1. CaSn3 in Pm-3m, (211) surface: r²SCAN+rVV10 work function 3.7 eV
2. B19 MoIr(1 0 1) surface in No. 51: DFT (PBE) work function 4.4 eV
3. Th2Rh(1 1 0) surface in No. 140: r2SCAN meta-GGA work function 2.9 eV
4. LaMg3(1 1 0) surface in No. 225: DFT (PBE) work function 3.5 eV